Calculated properties

* CeBiHf₆Si₈O₃₂ (I-4, #82): r²SCAN E_f -3.17 eV per atom
* NbGaSi(111) slab (Fdd2, #43): r²SCAN surface energy 1.74 J/m^2